Compound, Symmetry, Case, Theory, Result
Cu₂CaSr₂, No. 127, "La_Ca, 1 in 6", WC, D(E) averaged from about 0.4 eV below to about 0.4 eV above E_F 0.688 states/eV per atom
Al₄Ni₅Sc, No. 123, "Ag_Ni (14-fold site), 1 in 20", HSE06 hybrid DFT, D(E) averaged from about 0.4 eV below to about 0.4 eV above E_F 0.342 states/eV per atom
V₂TiN, No. 129, -, DFT (PBEsol), D(E) averaged from about 0.4 eV below to about 0.4 eV above E_F 0.804 states/eV per atom
AgNiRu₂, No. 65, "Cu_Ag, 1 in 9", HSE06 hybrid DFT, D(E) averaged from about 0.4 eV below to about 0.4 eV above E_F 0.788 states/eV per atom
Fr2NbF6, P-3m1, "neutral Fr interstitial, 27-atom cell", HSE06 hybrid DFT, D(E) averaged from about 0.4 eV below to about 0.4 eV above E_F 0.270 states/eV per atom
Co₃Ta, No. 194, "Rh_Co, 1 in 18", DFT-LDA, D(E) averaged from about 0.4 eV below to about 0.4 eV above E_F 1.162 states/eV per atom
Mo₂Y₂O₇, No. 141, "C_O (next to 4 Y), 1 in 28", r2SCAN meta-GGA, D(E) averaged from about 0.4 eV below to about 0.4 eV above E_F 0.236 states/eV per atom; spin polarization near E_F 89.75 %; total spin moment per cell 14 μB; maximum local spin moment 1.601 μB
NbTi₂Si₆, No. 21, "As_Si (14-fold site), 1 in 24", r2SCAN meta-GGA, D(E) averaged from about 0.4 eV below to about 0.4 eV above E_F 0.287 states/eV per atom
TiAg4, C2/m, "Sc substituting for Ti, 1 in 6", r2SCAN+SOC, D(E) averaged from about 0.4 eV below to about 0.4 eV above E_F 0.564 states/eV per atom
ScAlInTe4, Imma, -, BEEF-vdW, D(E) averaged from about 0.4 eV below to about 0.4 eV above E_F 0.379 states/eV per atom
CsCl-type InPd, -, "Sc_In, 1 in 16", HISS, D(E) averaged from about 0.4 eV below to about 0.4 eV above E_F 0.279 states/eV per atom
MoHfN₂, No. 187, "neutral Bᵢ, 32-atom cell", r2SCAN-L, D(E) averaged from about 0.4 eV below to about 0.4 eV above E_F 0.441 states/eV per atom
ZrLaN₂, No. 166, -, BEEF-vdW, D(E) averaged from about 0.4 eV below to about 0.4 eV above E_F 0.294 states/eV per atom
Sn₄GaMg₃, No. 47, "neutral Hᵢ, 32-atom cell", DFT-LDA, D(E) averaged from about 0.4 eV below to about 0.4 eV above E_F 0.412 states/eV per atom
Pt3NiCuAl7, Amm2, "neutral Al vacancy (site 4 of 5), 24-atom cell", WC, D(E) averaged from about 0.4 eV below to about 0.4 eV above E_F 0.429 states/eV per atom
RhTi₂C, No. 166, "neutral V_Rh, 28-atom cell", HSE06 hybrid DFT, D(E) averaged from about 0.4 eV below to about 0.4 eV above E_F 0.457 states/eV per atom